Calculated properties

According to LDA, a (100) film of SnSb (about 9 Å thick, with Ge for the outermost Sn) has a density of states within about 0.2 eV of the Fermi level of 0.525 states/eV per atom.
According to optB88-vdW, a free-standing 2D crystal of 1T-niobium disulfide (3 layers thick) has a density of states within about 0.2 eV of the Fermi level of 0.581 states/eV per atom.
According to PBEsol, a (110)-oriented surface of NiRuHf$_2$ (space group #123) (6.8 Å thin film) has a density of states within about 0.2 eV of the Fermi level of 0.755 states/eV per atom.
According to PBEsol, a (100)-oriented surface of Mn$_2$CaGe$_2$ (space group #139) (3.9 Å thin film) has a density of states within about 0.2 eV of the Fermi level of 0.753 states/eV per atom, a spin polarisation near the Fermi level of -10.19 % and a largest spin moment on one atom of 2.940 μB.
At the PBEsol level, the (10-10) surface of SiC (space group P63/mmc) (7.4 Å film) shows a density of states within about 0.2 eV of the Fermi level of 0.416 states/eV per atom.
At the PBEsol level, Mn2Fe3 (space group C2/m) shows a density of states within about 0.2 eV of the Fermi level of 1.261 states/eV per atom, a spin polarisation near the Fermi level of 50.32 % and a largest spin moment on one atom of 2.066 μB.
According to PBE, a (001)-oriented surface of MoSi2-type AlAu$_2$ (8.8 Å thin film) has a density of states within about 0.2 eV of the Fermi level of 0.311 states/eV per atom.
At the LDA level, the (10-10) surface of Ti3CN2 (space group P-3m1) (10.4 Å film) shows a density of states within about 0.2 eV of the Fermi level of 0.384 states/eV per atom.
At the revPBE level, WC-type niobium nitride (space group #187) shows a density of states within about 0.2 eV of the Fermi level of 0.113 states/eV per atom.
According to LDA, a (110) film of Ra (about 11 Å thick, with Hf for the outermost Ra) has a density of states within about 0.2 eV of the Fermi level of 2.168 states/eV per atom.
According to PBEsol, the (110) surface of ScTaMnCo (space group P4mm) (8.6 Å film) (remark: doubtful) has a density of states within about 0.2 eV of the Fermi level of 1.179 states/eV per atom.
At the LDA level, TaVC$_2$ (space group #166) shows a density of states within about 0.2 eV of the Fermi level of 0.405 states/eV per atom and a mean Fermi velocity of 4.966 10⁵ m/s.
According to r2SCAN, a (11$\bar{2}$0)-oriented surface of NiMnSeTe (space group #156) (7.8 Å thin film) (remark: doubtful) has a density of states within about 0.2 eV of the Fermi level of 0.328 states/eV per atom, a spin polarisation near the Fermi level of 69.24 % and a largest spin moment on one atom of 4.144 μB.
At the r2SCAN level, a (111) film of AuGa2 (about 7 Å thick, with Ge for the outermost Ga) shows a density of states within about 0.2 eV of the Fermi level of 0.454 states/eV per atom.
At the PBE level, a (001)-oriented surface of MnP-type nickel monosilicide (space group #62) (5.6 Å thin film) shows a density of states within about 0.2 eV of the Fermi level of 0.645 states/eV per atom.
According to PBE, a (11$\bar{2}$0)-oriented surface of TiNbN$_2$ (space group #156) (9.6 Å thin film) has a density of states within about 0.2 eV of the Fermi level of 0.545 states/eV per atom.
According to PBEsol, HfTiSi2 (space group Pmc21) has a density of states within about 0.2 eV of the Fermi level of 0.286 states/eV per atom.
At the PBE level, the (010) surface of VWSi4 (space group Cmmm) (15.6 Å film) shows a density of states within about 0.2 eV of the Fermi level of 0.530 states/eV per atom.
According to r2SCAN, FeB-type hafnium monosilicide has a density of states within about 0.2 eV of the Fermi level of 0.209 states/eV per atom.
At the PBEsol level, a (110)-oriented surface of FeRuTaSc (space group #99) (4.4 Å thin film) shows a density of states within about 0.2 eV of the Fermi level of 1.276 states/eV per atom, a spin polarisation near the Fermi level of -44.08 % and a largest spin moment on one atom of 1.548 μB.
According to LDA (VWN), the (110) surface of L10 NiPt (space group P4/mmm) (5.8 Å film) has a density of states within about 0.2 eV of the Fermi level of 1.884 states/eV per atom, a spin polarisation near the Fermi level of -40.19 % and a largest spin moment on one atom of 0.825 μB.
At the PBE level, MnCu5 (space group P2/m) shows a density of states within about 0.2 eV of the Fermi level of 0.464 states/eV per atom, a spin polarisation near the Fermi level of -34.61 % and a largest spin moment on one atom of 3.289 μB.
At the r2SCAN+rVV10 level, tantalum (space group #229) shows a density of states within about 0.2 eV of the Fermi level of 1.279 states/eV per atom and a mean Fermi velocity of 6.123 10⁵ m/s.
At the r2SCAN level, Pd$_2$CaAs$_2$ (space group #139) shows a density of states within about 0.2 eV of the Fermi level of 0.356 states/eV per atom.